First-principles data

Formula & Space group & System & Method & Remark & Result \\
\hline
silver copper tantalum selenide (AgCu2TaSe4) & P-42m, No. 111 & substitutional vanadium on the tantalum site & HSE06 & - & acceptor ionization energy (0/-) 1.38 eV; (0/-) defect level below the bottom of the conduction band 0.93 eV \\
C11H18CdO10 & P-1 & (100) surface, ending in O over H (out of CH2O), O, CH (out of CH2O), HO (out of CH2O), CHO (out of CH2O) and H & r2SCAN+rVV10 & - & specific surface energy 0.32 J m⁻² \\
scandium chromium fluoride (ScCrF6) & Fm-3m, No. 225 & (111) surface, a half layer of Cr termination above 3 F & r2SCAN+U & - & offset of the empty surface band minimum below the bulk CBM 1.17 eV; isotropic part of the surface stress tensor (positive for tension) 1.3 N/m \\
lithium tantalum oxide (Li4TaO5) & I4/m, No. 87 & (101) surface, a half layer of Li termination above O & r2SCAN & - & work function Φ 5.70 eV \\
triclinic CaSi2O5 & - & calcium interstitial & r2SCAN with HSE06 band edges & further charges may be stable & full width at half maximum of the emission band at 300 K for hole capture at charge +1 0.94 eV \\
(110) ordered Mg0.5Zn0.5Se surface & Pmn2_1, No. 31 & MgZnSe2 termination above MgZnSe2 & r2SCAN+rVV10 & - & change in distance of the outermost Mg atoms from the slab midplane on relaxation -0.41 Å; change in distance of the outermost Zn atoms from the slab midplane on relaxation -0.68 Å \\
strontium indium sulfide & Fddd, No. 70 & substitutional nitrogen on the sulfur site, site 32h at 0.01 0.0 0.16, in the growth that favours it most & r2SCAN+rVV10 with HSE06 band edges & - & formation energy in the +3 charge state with the Fermi level at the valence band maximum 2.55 eV; formation energy in the +2 charge state with the Fermi level at the valence band maximum 2.31 eV; formation energy in the +1 charge state with the Fermi level at the valence band maximum 3.47 eV; formation energy in the 0 charge state with the Fermi level at the valence band maximum 3.23 eV; formation energy in the -1 charge state with the Fermi level at the valence band maximum 4.41 eV \\
ordered Mg0.25Hg0.75Te & P-43m, No. 215 & tellurium interstitial & r2SCAN+rVV10 with HSE06 band edges & - & (2+/0) defect level above the top of the valence band 0.32 eV; (2+/0) defect level below the bottom of the conduction band 0.45 eV \\
PbCrO(BO3) & Pnma, No. 62 & (101) surface, O termination above B, Pb, 2 O, Pb and O & r2SCAN+U & - & filled surface-state position with respect to the VB maximum 0.57 eV; offset of the empty surface band minimum below the bulk CBM 0.95 eV; isotropic part of the surface stress tensor (positive for tension) 0.6 N/m \\
(100) PZT 75/25 surface & I4mm, No. 107 & a half layer of Pb4O4 termination above Zr3TiO8 & r2SCAN & - & calculated forbidden gap width at the crystal surface 2.71 eV \\
LaRhSi & P213 & (100) surface, ending in Si over La & r2SCAN & - & isotropic part of the surface stress tensor (positive for tension) 1.3 N/m \\
orthorhombic BiSbSe3 & - & antimony monovacancy, in the growth that favours it most & r2SCAN+rVV10 with HSE06 band edges & further charges may be stable & formation energy in the +1 charge state with the Fermi level at the valence band maximum 0.50 eV; formation energy in the -1 charge state with the Fermi level at the valence band maximum 1.91 eV; formation energy in the -3 charge state with the Fermi level at the valence band maximum 3.14 eV \\
CaSi(BO3)2 & R-3, No. 148 & substitutional nitrogen on the oxygen site, in the growth that favours it most & r2SCAN with HSE06 band edges & - & formation energy in the +1 charge state with the Fermi level at the valence band maximum 1.25 eV; formation energy in the 0 charge state with the Fermi level at the valence band maximum 2.68 eV; formation energy in the -1 charge state with the Fermi level at the valence band maximum 6.22 eV \\
(11-21) intermetallic Y3Rh2AgIn3 surface & P-62m, No. 189 & a half layer of Ag termination above 2 Rh & r2SCAN & - & work function Φ 3.71 eV \\
(11-1) CaZnSi2O6 clinopyroxene surface & - & CaO termination above SiO & r2SCAN & - & filled surface-state position with respect to the VB maximum 0.37 eV; offset of the empty surface band minimum below the bulk CBM 0.19 eV; isotropic part of the surface stress tensor (positive for tension) -0.6 N/m \\
Ba3(BO3)As & P6_3/mmc, No. 194 & substitutional samarium on the barium site, site 2b at 0 0 0.25 & r2SCAN with HSE06 band edges & 4f levels left out & (+/0) defect level above the top of the valence band 2.23 eV; donor ionization energy (+/0) 0.06 eV \\